KNbWO6 (space group P41) by r²SCAN -> volume 15.7 Å³ per atom
thorium zinc germanide Th6ZnGe2 (space group I4/mcm) by r²SCAN -> volume 27.7 Å³ per atom
Rb2Ba3O3F2 (space group I4/mmm) by r²SCAN -> volume 21.6 Å³ per atom
Cs4NiO2Cl3 (space group P21/m) by r2SCAN+U -> volume 33.6 Å³ per atom
LaWO3N (space group Ima2) by r²SCAN -> volume 16.4 Å³ per atom
magnesium manganese oxide Mg4MnO5 (space group C2/m) by r2SCAN+U -> volume 9.7 Å³ per atom
actinium cadmium oxide Ac2CdO4 (space group Fd-3m), NM calculation by r²SCAN -> volume 19.8 Å³ per atom
hafnium oxysulfide (space group P213) by r²SCAN -> volume 15.3 Å³ per atom
Ba2CuO2I2 (space group C2/m) by r2SCAN+rVV10 -> volume 29.4 Å³ per atom
Y-Mn-Co compound Y2MnCo3 (space group P6/mmm) by r²SCAN -> volume 17.9 Å³ per atom
thulium gold nitride Tm3AuN (space group Cmcm) by r²SCAN -> volume 20.1 Å³ per atom
barium lead fluoride BaPb2F6 (space group I4/mmm) by r²SCAN -> volume 18.1 Å³ per atom
potassium tin trichloride (space group Pnma) by r²SCAN -> volume 28.6 Å³ per atom
potassium copper iron fluoride K2CuFeF6 (space group Fm-3m) by r2SCAN+U -> volume 13.8 Å³ per atom
V3O5F (space group Pm) by r2SCAN+U+rVV10 -> volume 10.1 Å³ per atom
calcium europium ytterbium oxide Ca3EuYbO5 (space group P4/nmm) by r²SCAN -> volume 14.2 Å³ per atom